With HSE06+D3(BJ), we obtain for S4 Se4 Sn1 Zr3 [P3m1, #156] (remark: doubtful) a computed band gap of 0.26 eV. Calculations on In3GaN3Sb [P3m1] with LAK yield a computed band gap of 0.00 eV. Calculations on C1 N1 V1 W1 [P3m1, #156] with LAK yield a computed band gap of 0.00 eV. With HSE06 hybrid DFT, we obtain for As3 Li4 P1 Sr4 [Pm, #6] (pressure: 1 GPa) a computed band gap of 1.73 eV. As measured, SnO2 (P42/mnm) has a band gap of 3.5 eV (approximate). With HSE06 hybrid DFT, we obtain for pyrite-type stannic oxide a computed band gap of 2.65 eV. With evGW0@r2SCAN, we obtain for C$_{12}$H$_{14}$N$_{4}$O$_{6}$Cd [P$\bar{1}$, #2] a computed band gap of 5.65 eV. When unstrained SnSe (orthorhombic distorted rock salt) is measured, the band gap is 0.9 eV (300 K, indirect). Calculations on tin(II) selenide (SnSe) [P2$_{1}$/m, #11] (-3% axial strain in the [100] direction) with HISS+SOC yield a computed band gap of 0.77 eV. Calculations on C5H3At2N [Fmm2] with HSE06+D3(BJ) yield a computed band gap of 3.42 eV. Calculations on Pt3Cu4 [R3m] (-1.5% biaxial strain in the (10-10) plane) with r2SCAN meta-GGA yield a computed band gap of 0.00 eV. Calculations on Au4Ge [I4/m] with HSE06 hybrid DFT yield a computed band gap of 0.00 eV. Calculations on ordered Cd$_{0.2}$Zn$_{0.8}$O [I4/mmm, #139] (+2% isotropic strain within the (001) plane) with HSE06 hybrid DFT yield a computed band gap of 1.64 eV. With HSE06 hybrid DFT, we obtain for Ag1 Cu1 Mg1 Se4 Si1 [I$\bar{4}$, #82] a computed band gap of 1.88 eV. With HSE06 hybrid DFT, we obtain for In3 Te4 [C2/m, #12] a computed band gap of 0.00 eV. With HSE06 hybrid DFT, we obtain for Bi1 Fe1 O3 [Pm$\bar{3}$m, #221] (remark: not the ground state) a computed band gap of 1.56 eV. With HSE06 hybrid DFT, we obtain for Co2 W1 [C2/m, #12] (pressure: 6 GPa) a computed band gap of 0.00 eV. Calculations on Cl6 Na2 Sn1 Zn1 [R3, #146] with DD-r2SCANH yield a computed band gap of 4.70 eV. Calculations on ZrAuIn [F-43m] with HSEsol yield a computed band gap of 0.67 eV. With HSE06 hybrid DFT, we obtain for ordered MnSn$_{0.5}$Ge$_{0.5}$ [I4mm, #107] (+1% isotropic strain within the (001) plane) a computed band gap of 0.00 eV. Calculations on Ni1 Pt3 Si8 [Pm$\bar{3}$m, #221] (+2.4% isotropic strain within the (110) plane) with HSE06 hybrid DFT yield a computed band gap of 0.00 eV. With PBEsol+SOC, we obtain for Au3 C6 K1 N6 Pt1 [P312, #149] (remark: doubtful: a missing or small moment may come from starting with too little spin, or none) a computed band gap of 0.00 eV. Experimentally, unstrained SiO2 (phase not stated) has a band gap of 9.0 eV (indirect). Calculations on coesite (silicon dioxide) [C2/c, #15] (uniaxial strain ∥ [001]: -2.4%, transverse dimensions constant) with DD-RSH-CAM (remark: doubtful: a label or description may not fit the structure that was computed) yield a computed band gap of 10.53 eV. With PBEsol+DMFT, we obtain for Ni5 Si1 [P$\bar{6}$2m, #189] a computed band gap of 0.00 eV. With HSE06 hybrid DFT, we obtain for Al2 Ge1 S1 [I$\bar{4}$2d, #122] a computed band gap of 1.79 eV. Calculations on CoPt3 [Pm-3m] (-1% biaxial strain in the (110) plane) with GGA-PBEsol yield a computed band gap of 0.00 eV.